First-principles data

formula	space group	case	theory	remark	result
wurtzite AlN	P63mc	Sc on Al's site next to Y on Al's site, in its lowest form at each charge	DD-r2SCAN	not checked against measurements	relaxation volume of the defect with charge -1, electron chemical potential at the VBM 22.2 Å3; relaxation volume of the defect with charge -1, electron chemical potential at the CBM 15.2 Å3; dE_f/dε_∥ ((001) biaxial strain, tension positive, charge state -1, E$_F$ = E$_{VBM}$) -599 meV/%; lowest slope of formation energy vs. tensile strain among defect orientations, uniaxial stress along [100], charge -1, Fermi level at the valence band maximum -233 meV/%; maximum strain derivative of the defect formation energy over orientations, uniaxial tension along [100], charge state -1, Fermi level at the VBM -197 meV/%
amorphous In-Zn oxide (In:Zn = 1:2)	-	O atom (bonded to 3 In and 1 Zn; 3.92 Å from the defect) at an O vacancy (charge +2; the missing O was bonded to 4 Zn; nearest metals Zn at 2.0 Å, Zn at 2.1 Å, Zn at 2.3 Å, Zn at 2.5 Å and Zn at 3.5 Å)	LAK on r2SCAN geometries	such values missed their lab check; a learned potential made the glass; includes a lasting rearrangement of the glass	NQCC C_Q for ¹⁷O 1.63 MHz
reaction Rh(cod)(Cp)* + O* → Rh(Cp)* + cyclo[CH(O)CH2CH2CHCHCH2CH2CH]* on Rh(100)	-	cod: 1,5-cyclooctadiene	RPBE//rev-vdW-DF2	the path may rise further; the barrier may be too low, as DFT didn't follow the whole path; only an estimate, as no saddle converged	activation barrier with respect to the separately adsorbed reactants 2.44 eV
a-InGaZnO$_4$ obtained at a quenching rate of 270 K ps⁻¹	-	O atom (neighbours Ga at 1.85 Å (which has 4 O), Ga at 1.90 Å (4 O), Ga at 1.98 Å (5 O)), melt-quench model no. 6, without defects, 1 eV smearing, energy calibration from the experimental ZnO peak position	r2SCAN with half a core hole	not checked against measurements; a learned potential made the glass	oxygen K-edge photoabsorption cross section at peak 1 of 4 1.01 Mb; σ$_{abs}$ at O K-edge peak 2 of 4 1.26 Mb; O K-edge XAS peak height (absolute cross section, 3rd of 4 peaks) 1.12 Mb; oxygen K-edge X-ray absorption cross section at peak 4 of 4 0.46 Mb
cubic diamond (C)	-	Se substitutional, charge -1, spin 1/2, about Cs symmetry, nucleus: C with 3 C at 1.51 to 1.52 Å and 1 Se at 1.87 Å, 1.87 Å from the atom with the most spin, the lower in isotropic coupling's size of 2 such	r2SCAN on HSE06 geometries	this charge is never the stable one; probably depends on the cell's size; in a test radical the isotropic part was over 25% off the all-electron value	¹³C Fermi contact term a 125 MHz; dipolar part of the ¹³C hyperfine interaction, (A∥ − A$_{iso}$)/2 6.85 MHz
Sc-doped tetragonal (P42/nmc) ZrO$_2$ with Sc on 12.5% of cation sites and compensating vacancies on 3.12% of O sites	-	in-plane cell vectors of the polar phase's (001) plane scaled by +2% biaxial strain, own orientation of lowest energy, one special quasi-random Zr$_{28}$Sc$_4$O$_{62}$ cell	r2SCAN	the same calculation in r2SCAN+rVV10 missed its lab check; the tetragonal cell is distorted, and is tetragonal only on average	mean static dielectric constant at fixed strain 18.4; zero-frequency out-of-plane permittivity, strain-clamped, with in-plane fourfold axis 19.5; smallest principal value of ε$_r$^S (static) 15.1; intermediate principal static κ at fixed strain 19.9; maximum principal static dielectric constant, strain-clamped 20.2
a-InGaO (In:Ga = 1:2)	-	O atom (bonded to 2 In and 1 Ga; 1.64 Å from the defect) at an O vacancy holding two H (charge +2; as one H on metal and a hydroxyl; the missing O was bonded to 1 In and 2 Ga; nearest metals Ga at 1.9 Å, In at 2.2 Å, Ga at 2.5 Å, Ga at 2.8 Å and Ga at 3.6 Å)	r2SCAN	not checked against measurements; a learned potential made the glass; without the cell's charged background, about 0.2 eV higher per unit of positive charge; with the core hole its sign may differ	O 1s XPS binding energy shift (initial-state approximation) referenced to the mean of all O sites in the defect-free film -0.23 eV; initial-state contribution to the O 1s binding energy shift, referenced to the same atom with no defect present 0.45 eV
4H-SiC	P63mc	B on C's site next to S on C's site, 4H polytype, charge +1, on the C site with 4 Si at 1.89 Å and the C site with 4 Si at 1.88 to 1.90 Å, atom: Si with 2 C at 1.85 Å, 1 B at 1.87 Å and 1 S at 2.20 Å, 1.9 Å from the defect	PBEsol ΔSCF on r2SCAN geometries	such values missed their lab check; the frozen core may make Si's shifts 10 to 20% too large	Si 2p BE shift referenced to the same crystallographic site in the pristine host 0.17 eV; ΔE$_B$(Si 2p) relative to the perfect-crystal Si site average 0.15 eV
the reaction cyclo[CH(SiI3)CHCHCHCH]* → cyclo[CH(SiI2)CHCHCHCH]* + I* on Si-terminated Mo5Si3(110)	-	-	RPBE//rev-vdW-DF2	not checked against measurements	ΔE$_{rxn}$ (species adsorbed separately) -1.37 eV
quartz (SiO$_2$)	P3$_2$21	Ir on the Si site, charge -2, spin 1/2, about C1 symmetry, nucleus: O with 1 Si at 1.58 Å and 1 Ir at 1.98 Å, 1.98 Å from the atom with the most spin	PBEsol on HSE06 geometries	-	¹⁷O hyperfine coupling (A$_{xx}$ + A$_{yy}$ + A$_{zz}$)/3 -4.78 MHz; anisotropic part b of the ¹⁷O hyperfine interaction (A∥ = a$_{iso}$ + 2b) -17.2 MHz; C$_Q$(¹⁷O) -4.12 MHz; ∫(ρ↑ − ρ↓) dV over the atom's Voronoi cell 0.107 electrons
Si vacancy with added 2 H near the interface of Si$_4$O$_5$N$_2$ on Si(001)	-	1.0 Å on the silicon side of interface no. 1	r2SCAN	one site in one model; this method missed its lab check	Si–H separation at charge state 0 1.484 Å; harmonic-approximation Si-H stretch wavenumber ν̃ at q = 0 2211 cm^-1; anharmonic Si-H stretch wavenumber, charge state 0 2145 cm^-1; harmonic ν(Si-D) at q = 0 1591 cm^-1; Si-D stretch frequency including anharmonicity, defect charge 0 1557 cm^-1
HCHO* → HCO* + H* on Ru(0001) at a DMBD precoverage of 1.3 nm⁻²	-	1.59 nm² cell, dmbd: 2,3-dimethylbutadiene	RPBE//rev-vdW-DF2	an adsorbed state may be short-lived	reverse activation energy relative to the separately adsorbed products 0.55 eV
bixbyite In$_2$O$_3$	-	Mn on the In site, C2 In site, charge state +2, 2 unpaired electrons, phonon scattering by free carriers neglected	r2SCAN + T-matrix and Boltzmann transport	this method missed its lab check on dopants that give free carriers; the defect's scattering is probably a little low; leaves out scattering by the defect's spin or reorientation; sensitive to a small gap between the defect's levels	defect concentration giving Δκ$_L$/κ$_L$,0 = −10% at room temperature 7.4e+19 per cm³
CO adsorbed on Al/Co-terminated CoAl(110) precovered with 6.6 CO per nm²	-	0.91 nm² cell	rev-vdW-DF2	-	minimum adsorbate–surface C–Co distance 1.75 Å; C-O bond length of the adsorbed species 1.16 Å
rock-salt MgO	-	Pb on the Mg site, spin state with total moment 0 μB for defect charge +2 and 1 μB for defect charge +1	r2SCAN	-	ΔQ (+2/+1) 1.14 amu^½ Å; peak atomic displacement for the +2/+1 charge-state pair 0.11 Å
Ni$_3$Al	Pm-3m	randomly distributed Al_Ni substitutional defects, defect site fraction 5.8/100 overall, 8% on Ni sites, FM initial guess, static ions, mean over x, y and z	PBEsol + Kubo-Greenwood	the extrapolation to zero broadening is over 20% unsure; spin-orbit coupling, which is left out, would probably raise it; any ferromagnetism of this host is weak, and may not be real	residual electrical resistivity of the up-spin subband alone (initial moments taken as spin up) 100 μΩ-cm; residual electrical resistivity of the down-spin subband alone (initial moments taken as spin up) 110 μΩ-cm
an O vacancy near the interface of SiO2 on the polar faces of Al0.25Ga0.75N	-	1.0 Å into the amorphous SiO2 from interface 1, the metal face, (0001), of Al0.25Ga0.75N against SiO2	r2SCAN	one site in one model; shallow levels aren't counted; includes a wider rearrangement of the stack	stable charge state at the VBM of Al$_{0.25}$Ga$_{0.75}$N 2 e; thermodynamically stable charge state at E$_F$ = E$_{CBM}$ in Al$_{0.25}$Ga$_{0.75}$N 0.00 e
Ge	Fd-3m	Au on Ge's site at the 90° Shockley partial, Burgers vector 1/6⟨112⟩, line along ⟨110⟩, glide plane (111), core structure: glide set, with the double-period reconstruction, one defect per 16.1 Å of line	r2SCAN	this method missed its lab check in Si	segregation energy to the dislocation with E$_F$ at VBM + 0.02 eV, sign chosen so that positive means attraction 1.14 eV; segregation energy to the dislocation with E$_F$ at VBM + 0.24 eV, sign chosen so that positive means attraction 1.29 eV
non-crystalline TeO$_2$	-	reaction Te-O + H2O → Te-OH + H-O of one molecule with one Te-O bond, single typical site: bond length 1.86 Å, Te under attack with 4 O neighbors, departing O with 2 Te neighbors and a bond angle of 156°	r2SCAN+rVV10	this method missed its lab check on reaction energies; a learned potential made the glass	ΔG$_{rxn}$ (25 °C, each gas at 1 bar) 0.77 eV; ΔG$_{rxn}$ (400 °C, each gas at 1 bar) 1.43 eV; ΔG$_{rxn}$ (900 °C, each gas at 1 bar) 2.27 eV
IrSi	Pnma	free-standing 0.81 nm diameter [100] nanowire, 20 atoms per repeat, as Ir10Si10	PBEsol on rescaled r2SCAN geometries	not checked against measurements; partly reconstructed from the ideal cut	excess energy with respect to bulk at 0 K 0.979 eV atom⁻¹; excess energy per unit nominal surface area at 0 K 2.25 J m⁻²
amorphous In-Ga-Zn-O (In:Ga:Zn = 3:1:1)	-	In atom (bonded to 5 O; to 6 O without the defect; 3.31 Å from the defect) at an O vacancy holding two H (charge +2; as one H on metal and a hydroxyl; the missing O was bonded to 4 In; nearest metals In at 2.1 Å, In at 2.5 Å, In at 2.6 Å, In at 3.1 Å and In at 3.7 Å)	r2SCAN	not checked against measurements; a learned potential made the glass; without the cell's charged background, about 0.2 eV higher per unit of positive charge; with the core hole its sign may differ	In 1s XPS binding energy shift (initial-state approximation) referenced to the mean of all In sites in the defect-free film 0.00 eV; initial-state contribution to the In 1s binding energy shift, referenced to the same atom with no defect present 0.03 eV
sapphire (Al$_2$O$_3$)	-	Hg on the Al site, charge state +2, total spin 1/2, approximate point group C1	DD-PBE0 on HSE06 geometries	-	N↑ − N↓ summed over all Al atoms -0.01 electrons; N↑ − N↓ summed over all Hg atoms 0.16 electrons; N↑ − N↓ summed over all O atoms 0.85 electrons
C-type Y$_2$O$_3$	-	Ti on the Y site, 6-fold O-coordinated Y site, mean distance 2.28 Å, total magnetic moment 0 μB for q = +1 and 1 μB for q = 0	HISS	such values missed their lab check	photon energy of vertical emission on electron capture at charge +1, if radiative 1.20 eV; vertical photoionisation energy for electron release from charge state 0 3.95 eV
tetragonal (P42/nmc) HfO2 with Mg on 6.25% of the cation sites and compensating vacancies on 3.12% of the O sites	-	clamped to the polar phase's (001) plane at -2% biaxial strain, in its own lowest orientation, one quasi-random Hf30Mg2O62 cell	r2SCAN+rVV10	the tetragonal cell is distorted, and is tetragonal only on average	crystal volume per cation-sublattice site 32.38 Å3; average biaxial film stress σ$_f$ (compressive negative) -4.6 GPa